We ran MN12-SX on ordered Cd0.25Zn0.75Se0.75Te0.25 (#8) (uniaxial strain ∥ [001]: +3%) and found that its calculated VBM–CBM gap is 1.1 eV. We ran DFT (r2SCAN) on NiAl intermetallic (#59) and found that its resistivity ρ at 300 K is 8 micro-ohm cm. Measurements on NiAl (CsCl structure, Pm-3m) find a resistivity of 9.8 μΩ cm (298 K). When CaPdAg4 intermetallic (#216) (-1% biaxial strain parallel to (111)) is calculated with SevenNet-l3i5 (machine-learned potential), the cell volume per atom is 20 Å^3/atom. When K4TeSe (P4/mmm) (on the lattice of Rb4TeSe) is calculated with LDA (VWN), the calculated lowest direct bandgap is 1.609 eV.